According to optB86b-vdW, rhombohedral SnTa2Se4 (No. 166) has a formation energy per atom of -0.7 eV per atom.
At the r²SCAN+rVV10 level, a (011)-oriented orthorhombic Si2(CN2)N2 surface (No. 41) (remark: may be polar) shows a specific surface energy of 1.9 J m⁻².
At the DFT-r2SCAN level, monoclinic Li3MgHf8Zr4N16 (No. 12) shows a formation energy per atom of -1.8 eV per atom.
According to DFT-r2SCAN, V2CAs (P63/mmc) has a net spin moment of 0.0 μB/atom.
At the DFT-r2SCAN level, orthorhombic MnSi6C5N2 (No. 58) shows a ρ of 3.54 g cm⁻³ and a cohesive energy (E_coh) of 6.12 eV per atom.
At the DFT-r2SCAN level, orthorhombic LuNiC2 (No. 38) shows a volume per atom of 11 Å³ per atom.
At the DFT-r2SCAN level, tetragonal Hg3BeS4 (No. 121) shows a volume per atom of 22 Å³ per atom.
According to DFT-r2SCAN, monoclinic Cs5Ta2Nb3O10F10 (No. 7) has a formation energy per atom of -3.2 eV per atom.
At the DFT-r2SCAN level, a (010)-oriented orthorhombic Ta3Re surface (No. 71) shows an E_vac − EF of 4.8 eV.
According to r²SCAN+rVV10, monoclinic Cs2AlOHF5 (No. 12) has a modulus of rigidity (G) of 18 GPa and a modulus of elasticity of 46 GPa.
According to DFT-r2SCAN, AgBe3AlO5 (R-3m) has a volume per atom of 8 Å³ per atom.
According to DFT-r2SCAN, Ti8CN7 (Fm-3m) has a ρ of 5.36 g cm⁻³, an energy above the convex hull of competing phases of 2 meV per atom, a cohesive energy (E_coh) of 6.75 eV per atom and a Fermi-level density of states of 0.38 per eV per atom.